DFT results

At the PBEsol level, tetragonal vanadium selenide V5Se4 (I4/m, tetragonal) shows a N(E) within ~0.2 eV of E_F of 0.699 states/eV per atom.
At the HSEsol level, a sheet of GeI2 (P63mc) (4 layers) shows an IP of 6.2 eV.